When Be-doped 4H-SiC (P6₃mc, 1.3×10²¹ cm⁻³, 2.78% of C sites substituted) (neutral dopant in a periodic supercell, quasi-cubic site with 4 Si neighbors, undoped r2SCAN lattice parameters, 3m site symmetry, without SOC) is calculated with r2SCAN (remark: not checked against measurements; another form is close in energy, and other methods may prefer it; the valence band edge is ill-defined), the theoretical mean energy of the second-lowest majority-spin impurity band in the gap above the valence band edge is 0.60 eV, the theoretical minimum energy of the second-lowest majority-spin defect band within the gap, measured from the valence-band edge is 0.30 eV, the theoretical upper edge of the second-lowest majority-spin in-gap impurity band relative to the VBM is 0.83 eV, the filled fraction of the second-lowest in-gap impurity band (majority spin) is 100 %, the Be weight of the second-lowest majority-spin in-gap impurity band is 25 % and the site-projected weight on the neighbors of Be (second in-gap impurity band from the bottom, majority spin) is 26 %. When Cd-doped 4H-SiC (P6₃mc, 1.3×10²¹ cm⁻³, 2.78% of C sites substituted) (uncharged dopants in a regular array, each on a hexagonal site next to 4 silicon atoms, r2SCAN lattice as before doping, 3m symmetry at the dopant, SOC ignored) is calculated with HSE06 on r2SCAN geometries (remark: not checked against measurements; another form is close in energy, and other methods may prefer it), the theoretical mean energy of the second-lowest majority-spin impurity band in the gap above the valence band edge is 2.09 eV, the theoretical minimum energy of the second-lowest majority-spin defect band within the gap, measured from the valence-band edge is 1.79 eV, the theoretical upper edge of the second-lowest majority-spin in-gap impurity band relative to the VBM is 2.90 eV, the filled fraction of the second-lowest in-gap impurity band (majority spin) is 75 %, the Cd weight of the second-lowest majority-spin in-gap impurity band is 27 % and the site-projected weight on the neighbors of Cd (second in-gap impurity band from the bottom, majority spin) is 29 %.